Task: estimate the PBE0 result for cubic elpasolite cesium sodium yttrium fluoride.
Answer: magnetic moment per atom 0.00 Bohr magnetons per atom